First-principles data

We ran binary-encounter-Bethe (BEB) theory on G0W0 levels//ωB97X-D3(BJ) on gaseous IrFCl (name: chlorofluoroiridium) (remark: not checked against measurements) and found that its σ_ion (total, electron impact, 12 eV) is 0.239 Å², its σ_ion (total, electron impact, 15 eV) is 1.27 Å², its σ_ion (total, electron impact, 20 eV) is 3.51 Å², its σ_ion (total, electron impact, 30 eV) is 6.61 Å², its σ_ion (total, electron impact, 50 eV) is 9.24 Å² and its σ_ion (total, electron impact, 70 eV) is 9.93 Å².
When gaseous CH3CF=CH2 (name: 2-fluoropropene) is calculated with binary-encounter-Bethe (BEB) theory on G0W0 levels//ωB97X-D3(BJ) (remark: not checked against measurements), the σ_ion (total, electron impact, 12 eV) is 0.238 Å², the σ_ion (total, electron impact, 15 eV) is 0.700 Å², the σ_ion (total, electron impact, 20 eV) is 2.31 Å², the σ_ion (total, electron impact, 30 eV) is 5.09 Å², the σ_ion (total, electron impact, 50 eV) is 7.68 Å² and the σ_ion (total, electron impact, 70 eV) is 8.44 Å².